Calculated properties

formula & symmetry & method & result \\
\hline
Hf-Ni-Pt compound HfNiPt$_2$ & P4/mmm, No. 123 & DFT (r2SCAN) & B$_0$ 233 GPa \\
silver metaphosphate (AgPO$_3$) & P2$_1$/c, No. 14 & DFT (r2SCAN) & mean atoms-in-molecules (AIM) charge on Ag 0.73 e; mean atoms-in-molecules (AIM) charge on P 3.85 e; mean atoms-in-molecules (AIM) charge on O -1.53 e \\
Hf2PtN & Cmcm & DFT (r2SCAN) & resistivity × MFP, worst axis 20.9 ×10⁻¹⁶ Ω m² \\
C$_4$H$_4$BrN$_2$NaO$_3$ & C2/c, No. 15 & r2SCAN+rVV10 & nearest-neighbour bond length d(N–H) 1.03 Å; nearest-neighbour bond length d(C–H) 1.09 Å; nearest-neighbour bond length d(C–O) 1.21 Å; nearest-neighbour bond length d(H–Br) 2.32 Å; nearest-neighbour bond length d(Na–O) 2.32 Å \\
ordered Ba$_{0.5}$Sr$_{0.5}$PtAs & P$\bar{3}$m1, No. 164 & r2SCAN+rVV10 & ΔE$_f$ -1.13 eV atom⁻¹ \\
titanium trichloride (TiCl$_3$) & P$\bar{1}$, No. 2 & r2SCAN+U+rVV10 & average Bader volume per Ti atom 9.5 Å3; average Bader volume per Cl atom 28.9 Å3 \\
Zr$_5$GaSb$_2$ (zirconium gallium antimonide) & I4/mcm, No. 140 & DFT (r2SCAN) & D(E$_F$) with spin-orbit interaction 0.52 per eV per atom \\
CaAu3 & Pmmn & DFT (r2SCAN) & ΔE$_f$ -0.59 eV atom⁻¹ \\
BiFe$_2$SnO$_6$ (bismuth iron tin oxide) & P1, No. 1 & r2SCAN+U & B$_0$ 150 GPa \\
Ba-Sn compound BaSn$_5$ & Immm, No. 71 & DFT (r2SCAN) & resistivity × MFP, worst axis 32.9 ×10⁻¹⁶ Ω m² \\
La$_6$PtSb$_2$ (lanthanum platinum antimonide) & P$\bar{6}$2m, No. 189 & r2SCAN+rVV10 & average Bader volume per La atom 27.9 Å3; average Bader volume per Pt atom 33.8 Å3; average Bader volume per Sb atom 40.0 Å3 \\
La-Zn-Ga compound La$_3$Zn$_2$Ga & P4/mmm, No. 123 & DFT (r2SCAN) & mean atoms-in-molecules (AIM) charge on La 1.14 e; mean atoms-in-molecules (AIM) charge on Zn -1.08 e; mean atoms-in-molecules (AIM) charge on Ga -1.27 e \\
Y$_{14}$Ge$_4$O$_{29}$F$_5$ & P1, No. 1 & r2SCAN shifted to the HSE06 gap & n(0) 1.88; high-frequency dielectric constant 3.52; optical constant n at 589 nm 2.04; static electronic birefringence 0.056; birefringence (λ = 589 nm) 0.139; threshold energy for direct absorption of 1 per micrometer 2.24 eV \\
elpasolite LuNaK$_2$F$_6$ & - & r2SCAN + SOC & valence-band spin splitting 0.00 meV; valence-band spin-splitting coefficient α 0.00 eV Å; conduction-band spin splitting 0.00 meV; spin-splitting strength α in the conduction band 0.00 eV Å \\
Sr-Ca-Pt compound Sr$_2$Ca$_6$Pt & Fm$\bar{3}$m, No. 225 & DFT (r2SCAN) & mean atoms-in-molecules (AIM) charge on Sr 0.75 e; mean atoms-in-molecules (AIM) charge on Ca 0.32 e; mean atoms-in-molecules (AIM) charge on Pt -3.45 e \\
RhPt6Cu & P4/mmm & DFT (r2SCAN) & density of states at the Fermi energy 0.97 per eV per atom \\